DFT results

Task: estimate the r2SCAN+rVV10 result for a freestanding 6-cation-layer (100) slab cleaved from bulk C2/m β-Ga2O3 (5 H2O adsorbed per side per 35 Å², (2×1) surface unit cell, indices of the 12.2 × 3.0 × 5.8 Å bulk cell) (remark: not checked against measurements).
Answer: energy relative to the bulk β (C2/m) phase and free H2O at 0 K -181.0 meV per cation